crystal & space group & case & method & remark & result \\
\hline
Mg$_{2}$Cd$_{2}$ZnCuO$_{6}$ & Cm, #8 & - & DFT (PBEsol) & - & density 5.277 g/cm³; mean distance to the nearest neighbour 1.998 Å; lattice constant a 17.05 Å; lattice constant b 3.386 Å; lattice constant c 5.442 Å; β of the conventional cell 93.21 ° \\
(11-20)-oriented ordered Mg$_{0.5}$Zn$_{0.5}$O surface & P3m1, #156 & 8.2 Å thick film & DFT (PBEsol) & doubtful: it includes the strain energy of another functional's geometry & surface energy 1.39 J/m2 \\